monoclinic GeSe₂O₆ in #14, substitutional chlorine impurity at the oxygen site (ClO), 4e site (0.29, 0.71, 0.59); r2SCAN with HSE06 band edges; (0/+) thermodynamic transition level above the valence band edge 2.81 eV; (0/+) thermodynamic transition level below the conduction band edge 3.02 eV; (−/0) thermodynamic transition level above the valence band edge 4.06 eV; (−/0) thermodynamic transition level below the conduction band edge 1.77 eV
monoclinic FeSeO₃F in #14; r2SCAN+U; E_f -1.53 eV per atom